Computed values

When CuAu-ordered Ga₂PAs (+2% biaxial strain in the (100) plane, other dimensions held) is calculated with DFT-LDA, the energy relative to the unstrained cell is 10.03 meV/atom and the mean in-plane stress, positive in tension is 3.678 GPa.
When orthorhombic GeSi₂O₆ (space group #21) (at 3 GPa) is calculated with rev-vdW-DF2, the computed smallest direct gap is 4.512 eV.